harmonic transition-state theory on r2SCAN+rVV10//rev-vdW-DF2 predicts that the reaction HCOOH* → HCO* + OH* on Ru(0001) precovered with 1.3 hfac per nm² (1.59 nm² cell, hfac: hexafluoroacetylacetonate) (remark: the same calculation in rev-vdW-DF2 missed its lab check on clean surfaces' barriers; an adsorbed state may be short-lived) has a base-10 logarithm of the forward reaction rate constant in s⁻¹ at 200 °C of 8.5, a base-10 logarithm of the forward reaction rate constant in s⁻¹ at 300 °C of 9.2 and a base-10 logarithm of the forward reaction rate constant in s⁻¹ at 400 °C of 9.7.

harmonic transition-state theory on optB88-vdW//rev-vdW-DF2 predicts that HCOOH* → HCO* + OH* on CH2CHCH2-precovered Mo(110) (2.7 CH2CHCH2/nm²) (in-plane cell area 1.12 nm²) (remark: the same calculation in rev-vdW-DF2 missed its lab check on clean surfaces' barriers) has a base-10 logarithm of the forward reaction rate constant in s⁻¹ at 200 °C of 10.5, a base-10 logarithm of the forward reaction rate constant in s⁻¹ at 300 °C of 11.0 and a base-10 logarithm of the forward reaction rate constant in s⁻¹ at 400 °C of 11.4.

harmonic transition-state theory on RPBE//rev-vdW-DF2 predicts that the reaction RuO3(OH)* → RuO3* + OH* on Al/Ru-terminated RuAl(110) (remark: further bonds break past the saddle) has a base-10 logarithm of the forward reaction rate constant in s⁻¹ at 200 °C of 8.6, a base-10 logarithm of the forward reaction rate constant in s⁻¹ at 300 °C of 9.3, a base-10 logarithm of the forward reaction rate constant in s⁻¹ at 400 °C of 9.8 and a log10 k_b (s⁻¹ per site, unit coverages) at 300 °C of 6.3.

harmonic transition-state theory on optB88-vdW//rev-vdW-DF2 gives the decomposition of surface-bound AlHF to surface-bound AlF and hydrogen adatom on Pt(111) (remark: the same calculation in rev-vdW-DF2 missed its lab check on barriers; the saddle is mainly another motion than the bond's breaking) a base-10 logarithm of the forward reaction rate constant in s⁻¹ at 200 °C of 11.8, a base-10 logarithm of the forward reaction rate constant in s⁻¹ at 300 °C of 12.0, a base-10 logarithm of the forward reaction rate constant in s⁻¹ at 400 °C of 12.1 and a log10 k_b (s⁻¹ per site, unit coverages) at 300 °C of 1.0.

harmonic transition-state theory on rev-vdW-DF2 gives the reaction Ni(EtCp)2* → Ni(EtCp)* + (EtCp)* on Ni/Si-terminated NiSi(010) (axes b < a < c) (remark: this method missed its lab check on barriers; DFT didn't follow the whole path) a base-10 logarithm of the forward reaction rate constant in s⁻¹ at 200 °C of 0.2, a base-10 logarithm of the forward reaction rate constant in s⁻¹ at 300 °C of 2.4, a base-10 logarithm of the forward reaction rate constant in s⁻¹ at 400 °C of 4.0, a log10 k_b (s⁻¹ per site, unit coverages) at 300 °C of -18.4 and a log10 of the reactive sticking probability at 300 °C of 0.0.

harmonic transition-state theory on RPBE//rev-vdW-DF2 predicts that SiH2Cl2* → SiHCl2* + H* on Si-terminated tetragonal WSi2(112) with 14.5 preadsorbed Si atoms/nm² (in-plane cell area 1.24 nm²) (remark: the surface itself rearranges; the layer rearranges into a lower form than its reference; an adsorbed state may be short-lived; the search may have missed a lower arrangement of the layer) has a base-10 logarithm of the forward reaction rate constant in s⁻¹ at 200 °C of 6.9, a base-10 logarithm of the forward reaction rate constant in s⁻¹ at 300 °C of 7.7 and a base-10 logarithm of the forward reaction rate constant in s⁻¹ at 400 °C of 8.3.

harmonic transition-state theory on optB88-vdW//rev-vdW-DF2 predicts that the surface reaction MoF5_ad → MoF4_ad + F_ad on Si-terminated MoSi2(112) (tetragonal phase) in the presence of 6.5 coadsorbed Cl per nm² (in-plane cell area 1.24 nm²) (remark: the same calculation in rev-vdW-DF2 missed its lab check on clean surfaces' barriers; the surface itself rearranges; the layer rearranges into a higher form than its reference, and a lower one may exist; may include a further rebuilding of the surface; may be too fast, as any rise to the separated fragments isn't counted) has a base-10 logarithm of the forward reaction rate constant in s⁻¹ at 200 °C of 5.5, a base-10 logarithm of the forward reaction rate constant in s⁻¹ at 300 °C of 6.5, a base-10 logarithm of the forward reaction rate constant in s⁻¹ at 400 °C of 7.1 and a log10 of the probability of reaction per impinging gas molecule at 300 °C, provided the layer does not block it of -0.1.

harmonic transition-state theory on r2SCAN+rVV10//rev-vdW-DF2 predicts that the reaction AlH2(Cp)* → AlH2* + (Cp)* on Al/Cu-terminated θ-CuAl2(101) (remark: the same calculation in rev-vdW-DF2 missed its lab check on barriers; no saddle was found on the path) has a base-10 logarithm of the forward reaction rate constant in s⁻¹ at 200 °C of 8.0, a base-10 logarithm of the forward reaction rate constant in s⁻¹ at 300 °C of 9.0, a base-10 logarithm of the forward reaction rate constant in s⁻¹ at 400 °C of 9.7, a log10 k_b (s⁻¹ per site, unit coverages) at 300 °C of 9.1 and a log10 of the reactive sticking probability at 300 °C of 0.0.

harmonic transition-state theory on r2SCAN+rVV10//rev-vdW-DF2 predicts that the reaction Sc(acac)3* → Sc(acac)2* + acac* on Al/Sc-terminated Al3Sc(111) precovered with 2.5 CH3CH(CH2)CH3 per nm² (2.03 nm² cell, acac: acetylacetonate) (remark: the same calculation in rev-vdW-DF2 missed its lab check on clean surfaces' barriers; the layer rearranges into a higher form than its reference, and a lower one may exist; no saddle, and the path may rise further; may be too fast, as any rise to the separated fragments isn't counted) has a base-10 logarithm of the forward reaction rate constant in s⁻¹ at 200 °C of -9.3, a base-10 logarithm of the forward reaction rate constant in s⁻¹ at 300 °C of -5.3, a base-10 logarithm of the forward reaction rate constant in s⁻¹ at 400 °C of -2.5 and a log10 of the probability of reaction per impinging gas molecule at 300 °C, provided the layer does not block it of -6.5.

harmonic transition-state theory on r2SCAN+rVV10//rev-vdW-DF2 gives the reaction IrCp(CO)2* → Ir(CO)2* + (Cp)* on Ir(211) precovered with 7.7 CO per nm² (in-plane cell area 1.82 nm²) (remark: the same calculation in rev-vdW-DF2 missed its lab check on clean surfaces' barriers; an adsorbate's ring lies on the surface, and has nearly left its metal; an adsorbed state may be short-lived; the saddle has no imaginary mode on a rigid slab; may be too fast, as any rise to the separated fragments isn't counted) a base-10 logarithm of the forward reaction rate constant in s⁻¹ at 200 °C of 12.5, a base-10 logarithm of the forward reaction rate constant in s⁻¹ at 300 °C of 12.6 and a base-10 logarithm of the forward reaction rate constant in s⁻¹ at 400 °C of 12.6.

harmonic transition-state theory on optB88-vdW//rev-vdW-DF2 predicts that Ni(C2H5)Cl(a) → Ni(C2H4)Cl(a) + H(a) on the Al-terminated (100) face of NiAl (remark: the same calculation in rev-vdW-DF2 missed its lab check on barriers; the barrier may be too low, as DFT didn't follow the whole path) has a base-10 logarithm of the forward reaction rate constant in s⁻¹ at 200 °C of 9.3, a base-10 logarithm of the forward reaction rate constant in s⁻¹ at 300 °C of 9.9, a base-10 logarithm of the forward reaction rate constant in s⁻¹ at 400 °C of 10.4 and a log10 k_b (s⁻¹ per site, unit coverages) at 300 °C of 5.6.

harmonic transition-state theory on RPBE//rev-vdW-DF2 gives the reaction SiH3Cl* → SiH3* + Cl* on Ru/Si-terminated CsCl-type RuSi(110) with 3.1 PF3 per nm² preadsorbed (in-plane cell area 0.97 nm²) (remark: it may split as it lands; the barrier may be too high, as the path starts above the reactants' lowest state) a base-10 logarithm of the forward reaction rate constant in s⁻¹ at 200 °C of 2.9, a base-10 logarithm of the forward reaction rate constant in s⁻¹ at 300 °C of 4.6 and a base-10 logarithm of the forward reaction rate constant in s⁻¹ at 400 °C of 5.8.

harmonic transition-state theory on rev-vdW-DF2 gives ring opening of adsorbed cyclo[C(C)CHCHCHCH] to CHCHCHCHCC* on Rh(100) (remark: this method missed its lab check on barriers) a base-10 logarithm of the forward reaction rate constant in s⁻¹ at 200 °C of 4.8, a base-10 logarithm of the forward reaction rate constant in s⁻¹ at 300 °C of 6.3, a base-10 logarithm of the forward reaction rate constant in s⁻¹ at 400 °C of 7.3 and a log10 of the reverse rate constant in s⁻¹ at 300 °C of 7.3.

harmonic transition-state theory on RPBE//rev-vdW-DF2 gives SiH3N(CH3)2* → N(CH3)2* + SiH3* on F-precovered, Si-terminated NbSi2(10-12) (16.3 F/nm²) (in-plane cell area 1.53 nm²) (remark: the surface itself rearranges; it may split as it lands; the layer has a lower arrangement that the search missed; a structure isn't fully relaxed; the layer rearranges into a higher form than its reference, and a lower one may exist; may include a further rebuilding of the surface; the barrier may be too low, as DFT didn't follow the whole path; may be too fast, as any rise to the separated fragments isn't counted) a base-10 logarithm of the forward reaction rate constant in s⁻¹ at 200 °C of -15.5, a base-10 logarithm of the forward reaction rate constant in s⁻¹ at 300 °C of -10.7 and a base-10 logarithm of the forward reaction rate constant in s⁻¹ at 400 °C of -7.3.

harmonic transition-state theory on RPBE//rev-vdW-DF2 gives the reaction SiH3CH3* → CH3* + SiH3* on Si-terminated PtSi(011) (axes b < a < c) precovered with 6.3 Cl per nm² (in-plane cell area 1.58 nm²) (remark: the surface itself rearranges; only an estimate, as no saddle converged; the reactant is unbound in this method, so this means little) a base-10 logarithm of the forward reaction rate constant in s⁻¹ at 200 °C of -21.1, a base-10 logarithm of the forward reaction rate constant in s⁻¹ at 300 °C of -15.7 and a base-10 logarithm of the forward reaction rate constant in s⁻¹ at 400 °C of -11.9.

harmonic transition-state theory on r2SCAN+rVV10//rev-vdW-DF2 gives the elementary step *Hf(NH)F4 → *Hf(HF)NF3 on the Hf/N-terminated (100) surface of HfN (remark: the same calculation in rev-vdW-DF2 missed its lab check on barriers; no saddle, and the path may rise further) a base-10 logarithm of the forward reaction rate constant in s⁻¹ at 200 °C of -24.5, a base-10 logarithm of the forward reaction rate constant in s⁻¹ at 300 °C of -17.7, a base-10 logarithm of the forward reaction rate constant in s⁻¹ at 400 °C of -13.0 and a log10 of the reverse rate constant in s⁻¹ at 300 °C of 7.0.